formula & case & functional & remark & result \\
\hline
amorphous In-Ga-Zn-O (In:Ga:Zn = 4:1:1) & In atom (bonded to 5 O; to 6 O without the defect; 2.67 Å from the defect) at an O vacancy with one H 3.6 Å away (charge -1; as H on metal; the missing O was bonded to 2 In, 1 Ga and 1 Zn; the metals nearest to the vacant site are Zn at 1.8 Å, In at 1.8 Å, Zn at 2.5 Å, In at 2.7 Å and In at 3.5 Å) & r2SCAN meta-GGA & such values missed their lab check, which had only other elements; a learned potential made the glass; it may ionize in a larger cell; metals trap two of the electrons, and in HSE06 such forms are almost never as stable as charge +1 & C_Q (e²qQ/h) of ¹¹⁵In 205 MHz; quadrupolar asymmetry parameter η$_{Q}$ 0.07 \\
amorphous In-Ga-Zn-O (In:Ga:Zn = 2:3:1) & In atom (bonded to 4 O; to 5 O without the defect; 2.75 Å from the defect) at an O vacancy holding one H (charge +1; as H on metal; the missing O was bonded to 2 In and 2 Ga; nearest metals Ga at 1.9 Å, In at 2.3 Å, Ga at 2.5 Å, In at 2.8 Å and Ga at 3.6 Å) & r2SCAN meta-GGA & such values missed their lab check, which had only other elements; a learned potential made the glass & C_Q (e²qQ/h) of ¹¹⁵In 207 MHz; quadrupolar asymmetry parameter η$_{Q}$ 0.55 \\
amorphous In-Ga-Zn-O (In:Ga:Zn = 5:1:3) & In atom (bonded to 5 O; 2.78 Å from the defect) at an O vacancy (charge +2; the missing O was bonded to 3 In and 1 Zn; nearest metals Zn at 2.1 Å, In at 2.5 Å, In at 2.6 Å, In at 2.8 Å and Zn at 3.1 Å) & r2SCAN meta-GGA & such values missed their lab check, which had only other elements; a learned potential made the glass; includes a lasting rearrangement of the glass & C_Q (e²qQ/h) of ¹¹⁵In -134 MHz; quadrupolar asymmetry parameter η$_{Q}$ 0.88 \\
amorphous In-Ga-Zn oxide (In:Ga:Zn = 3:2:1) & In atom (bonded to 5 O; to 6 O without the defect; 3.51 Å from the defect) at an O vacancy (charge +2; the missing O was bonded to 2 In and 1 Ga; nearest metals Ga at 2.3 Å, In at 2.5 Å, In at 2.6 Å, Zn at 2.9 Å and In at 3.1 Å) & HSE06 on r2SCAN geometries & such values missed their lab check, which had only other elements; a learned potential made the glass; the sign means little, as η is near 1 & C_Q (e²qQ/h) of ¹¹⁵In 223 MHz \\
non-crystalline In-Zn oxide of metal composition In:Zn = 2:1 & In atom (bonded to 5 O at 2.04 to 2.32 Å), melt-quench model no. 7, without defects & r2SCAN with semicore states & such values missed their lab check, which had only other elements; a learned potential made the glass & C_Q (e²qQ/h) of ¹¹⁵In 295 MHz \\
non-crystalline In-Ga oxide of metal composition In:Ga = 2:1 & In atom (bonded to 5 O; 2.90 Å from the defect) at interstitial H (charge -1; as a hydroxyl; nearest metals Ga at 2.5 Å, In at 2.5 Å, In at 2.9 Å, In at 2.9 Å and Ga at 2.9 Å) & r2SCAN meta-GGA & such values missed their lab check, which had only other elements; a learned potential made the glass; metals trap two of the electrons, and in HSE06 such forms are almost never as stable as charge +1; includes a lasting rearrangement of the glass & C_Q (e²qQ/h) of ¹¹⁵In -147 MHz; quadrupolar asymmetry parameter η$_{Q}$ 0.20 \\
amorphous In2O3 & In atom (bonded to 6 O; 3.95 Å from the defect) at an O vacancy (charge 0; the missing O was bonded to 4 In; nearest metals In at 1.9 Å, In at 2.1 Å, In at 2.3 Å, In at 2.8 Å and In at 3.9 Å) & HSE06 on r2SCAN geometries & such values missed their lab check, which had only other elements; a learned potential made the glass; the structure isn't a minimum in HSE06; it may ionize in a larger cell & C_Q (e²qQ/h) of ¹¹⁵In -158 MHz \\
amorphous In-Ga-Zn oxide (In:Ga:Zn = 2:1:2) & In atom (bonded to 5 O at 2.09 to 2.25 Å), defect-free, quenched sample 6 & r2SCAN with semicore states & such values missed their lab check, which had only other elements; a learned potential made the glass & C_Q (e²qQ/h) of ¹¹⁵In 176 MHz \\
amorphous In-Ga-Zn-O (In:Ga:Zn = 2:1:3) & In atom (bonded to 6 O; 3.45 Å from the defect) at an O vacancy holding one H (charge +1; as H on metal; the missing O was bonded to 3 In and 1 Zn; nearest metals In at 2.0 Å, Zn at 2.3 Å, In at 2.4 Å, In at 2.5 Å and Zn at 2.8 Å) & r2SCAN meta-GGA & such values missed their lab check, which had only other elements; a learned potential made the glass & C_Q (e²qQ/h) of ¹¹⁵In -227 MHz; quadrupolar asymmetry parameter η$_{Q}$ 0.47 \\
non-crystalline In-Zn oxide of metal composition In:Zn = 1:2 & In atom (bonded to 5 O at 2.10 to 2.25 Å), melt-quench model no. 4, without defects & LAK on r2SCAN geometries & such values missed their lab check, which had only other elements; a learned potential made the glass & C_Q (e²qQ/h) of ¹¹⁵In 98 MHz \\
non-crystalline In-Zn oxide of metal composition In:Zn = 5:1 & In atom (bonded to 5 O at 2.06 to 2.21 Å) (the higher in coupling of 2 such), melt-quench model no. 6, without defects & r2SCAN with semicore states & such values missed their lab check, which had only other elements; a learned potential made the glass & C_Q (e²qQ/h) of ¹¹⁵In 373 MHz \\
amorphous In-Ga-Zn-O (In:Ga:Zn = 3:1:1) & In atom (bonded to 6 O; 3.95 Å from the defect) at an O vacancy (charge 0; the missing O was bonded to 2 In and 1 Ga; nearest metals In at 1.4 Å, Ga at 1.8 Å, In at 2.9 Å, In at 3.3 Å and Zn at 3.5 Å) & r2SCAN meta-GGA & such values missed their lab check, which had only other elements; a learned potential made the glass; includes a lasting rearrangement of the glass & C_Q (e²qQ/h) of ¹¹⁵In 138 MHz; quadrupolar asymmetry parameter η$_{Q}$ 0.20 \\
non-crystalline In-Ga oxide of metal composition In:Ga = 3:1 & In atom (bonded to 5 O; 3.41 Å from the defect) at interstitial H (charge -1; as a hydroxyl; nearest metals Ga at 2.3 Å, In at 2.4 Å, Ga at 2.6 Å, In at 2.6 Å and In at 3.4 Å) & HSE06 on r2SCAN geometries & such values missed their lab check, which had only other elements; a learned potential made the glass; it may ionize in a larger cell; metals trap two of the electrons, and in HSE06 such forms are almost never as stable as charge +1 & C_Q (e²qQ/h) of ¹¹⁵In -305 MHz \\
non-crystalline In-Ga oxide of metal composition In:Ga = 1:1 & In atom (bonded to 4 O; to 5 O without the defect; 2.33 Å from the defect) at an O vacancy (charge 0; the missing O was bonded to 3 In and 1 Ga; nearest metals Ga at 1.6 Å, In at 2.1 Å, In at 2.3 Å, In at 2.6 Å and In at 3.2 Å) & r2SCAN meta-GGA & such values missed their lab check, which had only other elements; a learned potential made the glass & C_Q (e²qQ/h) of ¹¹⁵In 211 MHz; quadrupolar asymmetry parameter η$_{Q}$ 0.51 \\
amorphous In-Zn oxide (In:Zn = 1:5) & In atom (bonded to 5 O; to 6 O without the defect; 2.67 Å from the defect) at an O vacancy (charge +2; the missing O was bonded to 2 In and 2 Zn; nearest metals Zn at 2.3 Å, Zn at 2.4 Å, In at 2.4 Å, In at 2.7 Å and Zn at 2.9 Å) & LAK on r2SCAN geometries & such values missed their lab check, which had only other elements; a learned potential made the glass & C_Q (e²qQ/h) of ¹¹⁵In 268 MHz \\
amorphous In-Ga oxide (In:Ga = 1:5) & In atom (bonded to 5 O; 3.84 Å from the defect) at an O vacancy (charge +2; the missing O was bonded to 3 Ga; nearest metals Ga at 1.7 Å, Ga at 2.1 Å, Ga at 2.2 Å, Ga at 2.5 Å and Ga at 3.3 Å) & r2SCAN meta-GGA & such values missed their lab check, which had only other elements; a learned potential made the glass & C_Q (e²qQ/h) of ¹¹⁵In -264 MHz; quadrupolar asymmetry parameter η$_{Q}$ 0.49 \\
amorphous In-Ga-Zn-O (In:Ga:Zn = 1:2:1) & In atom (bonded to 4 O; to 5 O without the defect; 2.88 Å from the defect) at an O vacancy holding two H (charge +2; as one H on metal and a hydroxyl; the missing O was bonded to 1 In, 1 Ga and 1 Zn; nearest metals Zn at 1.9 Å, Ga at 2.1 Å, In at 2.9 Å, Ga at 3.3 Å and Ga at 3.3 Å) & r2SCAN meta-GGA & such values missed their lab check, which had only other elements; a learned potential made the glass; the sign means little, as η is near 1 & C_Q (e²qQ/h) of ¹¹⁵In 196 MHz; quadrupolar asymmetry parameter η$_{Q}$ 0.90 \\
amorphous In-Ga oxide (In:Ga = 1:2) & In atom (bonded to 5 O; 3.76 Å from the defect) at interstitial H (charge +1; as a hydroxyl; nearest metals Ga at 2.2 Å, Ga at 2.4 Å, Ga at 2.5 Å, In at 2.9 Å and Ga at 3.3 Å) & LAK on r2SCAN geometries & such values missed their lab check, which had only other elements; a learned potential made the glass & C_Q (e²qQ/h) of ¹¹⁵In 396 MHz \\
amorphous In-Ga-Zn-O (In:Ga:Zn = 4:2:3) & In atom (bonded to 5 O; 2.83 Å from the defect) at interstitial H (charge -1; as a hydroxyl; nearest metals Zn at 2.4 Å, In at 2.7 Å, In at 2.8 Å, In at 2.8 Å and Ga at 3.4 Å) & HSE06 on r2SCAN geometries & such values missed their lab check, which had only other elements; a learned potential made the glass; it may ionize in a larger cell; metals trap two of the electrons, and in HSE06 such forms are almost never as stable as charge +1; includes a lasting rearrangement of the glass; the sign means little, as η is near 1 & C_Q (e²qQ/h) of ¹¹⁵In 119 MHz \\
amorphous In-Zn oxide (In:Zn = 1:1) & In atom (bonded to 6 O; 3.62 Å from the defect) at an O vacancy (charge +2; the missing O was bonded to 2 In and 2 Zn; nearest metals Zn at 2.1 Å, In at 2.3 Å, Zn at 2.5 Å, In at 3.0 Å and In at 3.6 Å) & LAK on r2SCAN geometries & such values missed their lab check, which had only other elements; a learned potential made the glass; includes a lasting rearrangement of the glass & C_Q (e²qQ/h) of ¹¹⁵In 216 MHz \\
amorphous InGaZnO$_{4}$ quenched at 3 K/ps & In atom (bonded to 6 O; 3.37 Å from the defect) at interstitial H (charge +1; as a hydroxyl; nearest metals Ga at 2.5 Å, In at 2.7 Å, Ga at 2.9 Å, In at 3.1 Å and Zn at 3.1 Å) & LAK on r2SCAN geometries & such values missed their lab check, which had only other elements; a learned potential made the glass & C_Q (e²qQ/h) of ¹¹⁵In -226 MHz \\
amorphous In-Ga-Zn-O (In:Ga:Zn = 3:1:2) & In atom (bonded to 5 O; 2.84 Å from the defect) at interstitial H (charge -1; as H on metal; nearest metals Zn at 1.7 Å, In at 1.8 Å, In at 2.8 Å, In at 2.8 Å and Ga at 3.4 Å) & r2SCAN meta-GGA & such values missed their lab check, which had only other elements; a learned potential made the glass; usually not the lowest form at this charge & C_Q (e²qQ/h) of ¹¹⁵In -338 MHz; quadrupolar asymmetry parameter η$_{Q}$ 0.03 \\
amorphous In-Ga-Zn-O (In:Ga:Zn = 5:1:6) & In atom (bonded to 6 O; 3.90 Å from the defect) at an O vacancy holding one H (charge +1; as H on metal; the missing O was bonded to 1 In and 2 Zn; nearest metals Zn at 1.9 Å, Zn at 2.0 Å, In at 2.3 Å, Zn at 2.8 Å and Zn at 3.1 Å) & LAK on r2SCAN geometries & such values missed their lab check, which had only other elements; a learned potential made the glass; includes a lasting rearrangement of the glass & C_Q (e²qQ/h) of ¹¹⁵In 102 MHz \\
amorphous In-Ga-Zn-O (In:Ga:Zn = 1:3:2) & In atom (bonded to 6 O; 3.98 Å from the defect) at an O vacancy (charge +2; the missing O was bonded to 1 In and 2 Ga; nearest metals In at 2.2 Å, Ga at 2.4 Å, Ga at 2.8 Å, Ga at 2.9 Å and Zn at 3.0 Å) & r2SCAN meta-GGA & such values missed their lab check, which had only other elements; a learned potential made the glass & C_Q (e²qQ/h) of ¹¹⁵In -181 MHz; quadrupolar asymmetry parameter η$_{Q}$ 0.63 \\